| formula | system | functional | remark | log10 of the uptake rate on TiN(100) over that on SiO2 at 250 °C | log10 of the uptake rate on TiN(100) over that on SiO2 at 400 °C |
|---|---|---|---|---|---|
| bare TiN(100) versus amorphous SiO2 with 4.1 OH per nm² | initial uptake of MoCl5 after the inhibitor butyl(dimethylamino)dimethylsilane (100 Pa; a full layer wherever it stays), precursor at 10 Pa | transition-state theory on r2SCAN+rVV10 (no better than guessing on published processes) | this method missed its lab check on sticking probabilities; first steps on ideal surfaces, not a film's selectivity; one patch of a glass that a learned potential made; the slab has a lower form; this approach missed its lab check on selectivity; uptake on SiO2 is rough; uptake on TiN(100) may be too high | 9.7 | 8.6 |